Calculated properties

the gas-phase dissociative ionization e⁻ + ZrF4(thf) → ZrF3(thf)⁺ + F + 2 e⁻, thf: tetrahydrofuran
functional: ωB97M-V//ωB97X-D3(BJ)
remark: not checked against measurements
thermochemical threshold at 0 K: 12.26 eV

gas-phase dissociative ionization e⁻ + MoO(OMe)2 → MoO(OMe) + OCH3⁺ (rearranged) + 2 e⁻
functional: B2GP-PLYP-D3(BJ)//ωB97X-D3(BJ)
remark: not checked against measurements; a ground state's spin is unsure
thermochemical threshold at 0 K: 11.20 eV

the gas-phase dissociative ionization e⁻ + Mn(MeCp)(CO)3 → Mn(CO)3 + MeCp⁺ + 2 e⁻
functional: B2GP-PLYP-D3(BJ)//ωB97X-D3(BJ)
remark: this method's mean absolute error is over its lab check's limit; the double hybrid and the other functionals disagree; spin-contaminated; a ground state's spin is unsure
thermochemical threshold at 0 K: 14.32 eV

the gas-phase dissociative electron attachment e⁻ + Si(SiMe3)Cl3 → SiCl3⁻ + SiMe3
functional: PBE0-D3(BJ)//ωB97X-D3(BJ)
remark: not checked against measurements
thermochemical threshold at 0 K: 0.68 eV

the gas-phase dissociative ionization e⁻ + AsH(CF3) → As(CF3) + H⁺ + 2 e⁻
functional: r2SCAN-D4//ωB97X-D3(BJ)
remark: not checked against measurements
thermochemical threshold at 0 K: 16.55 eV

gas-phase dissociative ionization e⁻ + InCl3(thf) → InCl2(thf)⁺ + Cl + 2 e⁻, thf: tetrahydrofuran
functional: r2SCAN-D4//ωB97X-D3(BJ)
remark: not checked against measurements
thermochemical threshold at 0 K: 10.75 eV

ion-pair production in the gas phase (e + PtO(OH) → Pt(OH)⁺ + O⁻ + e)
functional: CCSD(T)//ωB97X-D3(BJ)
remark: not checked against measurements; some of this molecule's thresholds have a large triples correction; spin-contaminated
thermochemical threshold at 0 K: 12.37 eV

the gas-phase dissociative ionization e⁻ + MnI(CO)2 → MnI(CO) + CO⁺ + 2 e⁻
functional: CCSD(T)//ωB97X-D3(BJ)
remark: not checked against measurements; spin-contaminated
thermochemical threshold at 0 K: 14.69 eV

ion-pair production in the gas phase (e + SiHClBrI → SiHClBr⁺ + I⁻ + e)
functional: ωB97M-V//ωB97X-D3(BJ)
remark: not checked against measurements
thermochemical threshold at 0 K: 7.77 eV

gas-phase dissociative ionization e⁻ + Ru(EtCp)Me(CO) → Ru(EtCp)Me + CO⁺ + 2 e⁻
functional: PBE0-D3(BJ)//ωB97X-D3(BJ)
remark: not checked against measurements
thermochemical threshold at 0 K: 16.07 eV

the gas-phase dissociative electron attachment e⁻ + Cr(PF3) → Cr + PF3⁻
functional: r2SCAN-D4//ωB97X-D3(BJ)
remark: not checked against measurements
thermochemical threshold at 0 K: 0.38 eV

gas-phase dissociative electron attachment e⁻ + Sn(OtBu) → Sn⁻ + OtBu
functional: B2GP-PLYP-D3(BJ)//ωB97X-D3(BJ)
remark: not checked against measurements
thermochemical threshold at 0 K: 2.23 eV